Computed values

Formula  Symmetry  Case  Method  Ionization potential [eV]  observed
(11-20) IGZO surface  R3m  8.2 Å slab  DFT-LDA  6.3  -
(110) B2 cesium hydride surface  -  13.6 Å slab  HSEsol  3.5  -
(110) zincblende gallium nitride surface  -  6.4 Å slab  DFT-LDA  6.0  GaN (P63mc): ionisation energy = 7.5 eV (p-type; sum of electron affinity and band gap)
(001) rocksalt silver chloride surface  -  21.8 Å slab  PW91  5.5  AgCl (Fm-3m): ionisation energy = 6 eV (photoemission threshold)